First-principles data

Compound  Symmetry  Functional  Result
GeS (germanium monosulfide)  No. 160  r2SCAN+rVV10  net magnetization 0.00 μ_B/atom
Cr1 F3 Tl1  No. 140  DFT (r2SCAN)  heat of formation -2.43 eV per atom
Ni3 Sn2 Y1  No. 189  DFT (r2SCAN)  net magnetization 0.00 μ_B/atom
Bi1 F6 K1 Na2  No. 31  DFT (r2SCAN)  net magnetization 0.00 μ_B/atom
Hf1 Mn1 O3  No. 155  DFT (r2SCAN)  net magnetization 0.00 μ_B/atom
Mn4 Na1 O8  No. 12  DFT (r2SCAN)  net magnetization 0.00 μ_B/atom
Au1 Ge1 Lu1  No. 186  DFT (r2SCAN)  atomic volume 21.0 A^3/atom
Be1 F6 Zr1  No. 225  DFT (PBE)  G 39 GPa; Young's modulus 103 GPa